Simulation summary

GGA-PBEsol run on perovskite modification of BaZrO3, (001) film at +1% biaxial strain, space group Fmmm, pseudocubic axes a ≤ b (remark: the same calculation in r2SCAN+rVV10 missed its lab check; its symmetry isn't settled; r2SCAN+rVV10 missed a lab check of how strain shifts anatase's soft mode) finished: frequency of the soft mode polarized along a = 102 1/cm, frequency of the b-polarised soft phonon = 92 1/cm, soft-mode frequency (E ∥ c) = 101 1/cm, soft-mode dielectric strength normalised to the sum over all polar phonons (E ∥ a) = 0.59, b-axis soft-mode contribution normalized to the b-axis ionic dielectric constant = 0.68, soft-mode share of the c-axis lattice permittivity = 0.55